Computed values

Task: estimate the r²SCAN+U result for V2Gd5O12 (C2, no. 5).
Answer: magnetisation 0.37 T

Task: estimate the r²SCAN result for GaCo2Y (Pmma, no. 51).
Answer: states at the Fermi level per eV per atom of its element (Y 4d) 0.49, states at the Fermi level per eV per atom of its element (Co 3d) 0.74, states at the Fermi level per eV per atom of its element (Ga 4s) 0.040 and states at the Fermi level per eV per atom of its element (Ga 4p) 0.30